crystal; system; method; remark; A_iso(¹⁷O) [MHz]; smallest-magnitude principal value of the ¹⁷O hyperfine tensor [MHz]; ¹⁷O hyperfine principal value (intermediate in magnitude) [MHz]; principal value of A(¹⁷O) with the largest magnitude [MHz]
low-density a-InGaZnO4 model with ρ = 5.24 g·cm⁻³; "O atom (neighbours Ga at 1.79 Å (which has 3 O), Zn at 2.03 Å (4 O), In at 2.14 Å (3 O); 2.65 Å from the defect) at an O vacancy holding one H (charge 0; as H on metal; the missing O was bonded to 2 Ga and 1 Zn; nearest metals Ga at 1.8 Å, Ga at 1.8 Å, In at 3.0 Å, Zn at 3.1 Å and Zn at 4.0 Å)"; r2SCAN meta-GGA; "not checked against measurements; a learned potential made the glass; this form is never the stable one in HSE06"; -46.9; -36.4; -37.0; -67.4